transition-state theory on PBEsol with r2SCAN+rVV10's prefactor predicts that the Sb monomer at an A step (square microfacet) on Re(0001) (remark: the same calculation in r2SCAN+rVV10 missed its lab check on barriers) has a k_edge per path for hopping along the step foot (T = 25 °C) of 0.014 s⁻¹, a k_edge per path for hopping along the step foot (T = 100 °C) of 11 s⁻¹, a k_edge per path for hopping along the step foot (T = 250 °C) of 22000 s⁻¹ and a k_edge per path for hopping along the step foot (T = 400 °C) of 1.5e+06 s⁻¹.
transition-state theory on PBEsol with r2SCAN+rVV10's prefactor predicts that the Au monomer at an A step (square microfacet) on Os(0001) (remark: the same calculation in r2SCAN+rVV10 missed its lab check on barriers) has a k_edge per path for hopping along the step foot (T = 25 °C) of 1000 s⁻¹, a k_edge per path for hopping along the step foot (T = 100 °C) of 83000 s⁻¹, a k_edge per path for hopping along the step foot (T = 250 °C) of 1.2e+07 s⁻¹ and a k_edge per path for hopping along the step foot (T = 400 °C) of 2e+08 s⁻¹.
transition-state theory on RPBE with r2SCAN+rVV10's prefactor predicts that a stepped Ir(100) surface with a single Zn adatom at a close-packed step (remark: the same calculation in r2SCAN+rVV10 missed its lab check on barriers) has a k_edge per path for hopping along the step foot (T = 25 °C) of 47000 s⁻¹, a k_edge per path for hopping along the step foot (T = 100 °C) of 1.9e+06 s⁻¹, a k_edge per path for hopping along the step foot (T = 250 °C) of 1.3e+08 s⁻¹ and a k_edge per path for hopping along the step foot (T = 400 °C) of 1.4e+09 s⁻¹.
transition-state theory on r2SCAN+rVV10 with PBEsol's prefactor predicts that the Pd monomer at an A step (square microfacet) on Pt(111) (remark: this method missed its lab check on barriers; the slab's magnetism may be an artefact) has a k_edge per path for hopping along the step foot (T = 25 °C) of 49 s⁻¹, a k_edge per path for hopping along the step foot (T = 100 °C) of 7800 s⁻¹, a k_edge per path for hopping along the step foot (T = 250 °C) of 2.6e+06 s⁻¹ and a k_edge per path for hopping along the step foot (T = 400 °C) of 6.3e+07 s⁻¹.
transition-state theory on r2SCAN+rVV10 with PBEsol's prefactor predicts that a single Ag adatom at a B step (with a triangular microfacet) of Hf(0001) (remark: this method missed its lab check on barriers; the slab's magnetism may be an artefact) has a k_edge per path for hopping along the step foot (T = 25 °C) of 780000 s⁻¹, a k_edge per path for hopping along the step foot (T = 100 °C) of 1.3e+07 s⁻¹, a k_edge per path for hopping along the step foot (T = 250 °C) of 3.4e+08 s⁻¹ and a k_edge per path for hopping along the step foot (T = 400 °C) of 2.1e+09 s⁻¹.